Calculations on an ultrathin sheet of Sb2S3 (in-plane uniaxial ε = -2%, ⊥ shortest lattice translation) with DFT (LDA) yield a mean electron effective mass of 0.19 m_e.

With DFT (r2SCAN), we obtain for NaLaHf2O6 (P4/mmm, No. 123) a density of 7.552 g/cm³, a mean distance to the nearest neighbour of 2.192 Å, a lattice constant a of 4.052 Å, a lattice constant c of 8.233 Å and a mean distance from the Hf site to its 6 nearest neighbours of 2.050 Å.

Calculations on TlScO2 (R-3m) with DFT (LDA) yield a density of 8.422 g/cm³, a mean distance to the nearest neighbour of 2.287 Å, a lattice constant a of 3.186 Å, a lattice constant c of 18.92 Å and a mean distance from the Tl site to its 6 nearest neighbours of 2.798 Å.

With DFT-PBE, we obtain for TiVO4 (I-4m2, No. 119) (uniaxial strain ε = +3.6% along [001]) a density of states within about 0.2 eV of the Fermi level of 0.569 states/eV per atom, a spin polarisation near the Fermi level of 97.69 %, a largest spin moment on one atom of 0.799 μB, an energy relative to the unstrained cell of 4.127 meV/atom and a uniaxial stress, positive in tension of 3.047 GPa.